Calculated properties

MoAu4 [C2/m] by DFT-PBEsol -> average of the 12 shortest interatomic distances from the Mo site 2.854 Å
Mo2RhNi8 [C2/m] by DFT (r2SCAN) -> average of the 12 shortest interatomic distances from the Mo site 2.547 Å
Ti2NbMoCo4Al4 [Cm] by DFT (r2SCAN) -> average of the 12 shortest interatomic distances from the Mo site 2.755 Å
monoclinic Ti3MoAl8 [Cm, #8] by DFT (r2SCAN) -> average of the 12 shortest interatomic distances from the Mo site 2.808 Å
monoclinic MoNiCu5 [Cm, #8] by DFT-PBEsol -> average of the 12 shortest interatomic distances from the Mo site 2.609 Å